Computed values

According to MGGAC, Mn2N (space group Pnnm) has a net magnetization of 1.6 Bohr magnetons per atom. At the PBEsol level, RhSnPb (space group Cmce) (1 + 1 superlattice) shows a density of states within about 0.4 eV of the Fermi energy of 0.454 states/eV per atom. According to PET-OMat-S (machine-learned potential), tetragonal TiNbAl2 (space group P4/mmm) (1 + 1 superlattice) has an elastic stiffness constant C44 of 106.1 GPa, a polycrystalline Poisson's ratio ν (Hill average) of 0.300, a longitudinal acoustic velocity (polycrystalline average) of 6.421 km/s, a transverse acoustic velocity v_T in polycrystalline form of 3.433 km/s and a θ_D from elastic constants of 447.4 K. At the PBEsol level, tetragonal SrCaMg2Cu4 (space group P4/mmm) (1 + 1 superlattice) shows a density of states within about 0.4 eV of the Fermi energy of 0.437 states/eV per atom. At the PBEsol level, A15 V3Ga (space group Pm-3n) shows a density of 7.023 g/cm3, an average nearest-neighbor distance of 2.430 Å, an a-axis lattice constant of 4.721 Å and a mean Ga–neighbor distance (12 nearest neighbors) of 2.639 Å. As measured, it has a density of 6.64 g/cm³ (x-ray lattice parameters) and a = 4.82 Å (A15). At the M08-SO level, orthorhombic silicon disulfide shows a calculated bandgap energy of 6.3 eV. According to PBEsol+DMFT, CrP (space group P63/mmc) has a highest long-lived on-site d-electron moment in the paramagnetic (PM) phase of 0.260 Bohr magnetons, a largest instantaneous d-electron local moment of 1.897 Bohr magnetons and a mass enhancement m*/m of 1.332. According to EAM (force field), hexagonal WAl5 (space group P6322) has a mean atomic volume of 17 Å^3/atom. At the PBEsol level, orthorhombic PbSn2S2Se (space group Cmc21) shows a directionally averaged hole effective mass (harmonic mean) of 0.276 m0. At the HSE06 level, orthorhombic Pd3Cu2Sb (space group Cmmm) shows a calculated bandgap energy of 0.0 eV. At the HSE03 level, CoN (space group F-43m) shows a calculated bandgap energy of 0.0 eV. According to HSE06+D3, an ultrathin sheet of nickel dioxide (two layers, turned 180°, O over O) has a calculated E_g^dir of 3.020 eV and an interlayer binding energy E_b of the two sheets of 0.194 J m⁻².